First-principles data

rev-vdW-DF2//r²SCAN+rVV10 gives bis(ethylbenzene)molybdenum adsorbed on a full inhibitor layer of trimethoxy(propyl)silane (bound by Si(nPr)(OMe)3 → SiC5H13O2* + CH2O* + ½ H2; 2.0 per nm²) on W(110) (clean surface) (1.48 nm² of surface per supercell) (remark: not checked against measurements; the reference layer relaxed to a lower form) a non-dissociative adsorption energy (negative if bound) of -0.77 eV.
optB88-vdW//r²SCAN+rVV10 gives tetrakis(dimethylamido)hafnium adsorbed on a full inhibitor layer of 1,3-dimethylimidazol-2-ylidene (bound by IMe → C5H7N2* + ½ H2; 3.8 per nm²) on Ru(0001) (clean surface) (1.57 nm² of surface per supercell) (remark: not checked against measurements) a non-dissociative adsorption energy (negative if bound) of -0.87 eV.